DFT results

compound & case & functional & remark & Bader effective charge of aluminum in the ground state [e] & Al Bader charge (core-hole state, incl. hole charge) [e] \\
\hline
clean α-Al$_{2}$O$_{3}$(0001) & surface Al atom (bonded to 3 O, and to Cl of the adsorbate; 0.4 Å above the adsorbate-free surface's top heavy atom; one of 3 alike) beside intact adsorbed TiCl4, coverage 0.73 per nm² & r²SCAN on r²SCAN+rVV10 geometries & partly dissociated, with a bond stretched by over 18% & 2.46 & 2.87 \\